DFT results

DFT-r2SCAN predicts that trigonal TiWAl₁₀ [P312, #149] ((0001)-plane biaxial strain: +1.5%, cell clamped out of plane) has a calculated band gap of 0.0 eV.
DFT-HSE06 gives orthorhombic MgVO₃ [Cmcm, #63] (biaxially strained by -2% in the (010) plane) a calculated band gap of 4.0 eV.